Calculated properties

According to optB88-vdW//rev-vdW-DF2, the reaction Co(Me-amd)2(g) + Al(C2H5)3(g) → CoAl(s) + 2 CH3CN(g) + 4 C2H4(g) + 2 HCN(g) + 9/2 H2(g) (Me-amd: N,N'-dimethylacetamidinate) (remark: this method missed its lab check, putting depositions too far uphill) has an electronic energy of reaction of 6.27 eV, a Gibbs free energy of reaction at 200 °C and 1 bar partial pressure of each gas of -1.84 eV, a Gibbs free energy of reaction at 300 °C and 1 bar partial pressure of each gas of -3.24 eV and a Gibbs free energy of reaction at 400 °C and 1 bar partial pressure of each gas of -4.63 eV.